Compound; Space group; Method; Formation energy from the elements [eV atom⁻¹]
Ti2Ge; P-62m, #189; DFT (PBEsol); -0.7
PrAsO4; I4_1/a, #88; DFT (r2SCAN); -2.6
MgTiPt2; Fm-3m; r²SCAN+rVV10; -0.9
BaZnO2; P3121; DFT (r2SCAN); -2.3
TiTa2; P4_2/mnm, #136; DFT (r2SCAN); 0.0
BaTh(PO4)2; C2/c, #15; DFT (r2SCAN); -3.2
CdZnTeSe; R3m; HSE06+D3; -0.6
Bi3InTe6; R3m, #160; r²SCAN+rVV10; -0.3
Ca4PdCu3; Pmm2, #25; DFT (r2SCAN); -0.3
Ta4NbRe3; Pmmm, #47; DFT (r2SCAN); -0.4
Mg8Mn3O11; R-3m, #166; hybrid DFT (HSE06); -2.5
Cs7MnPd4I24; Cm, #8; HSEsol; -0.9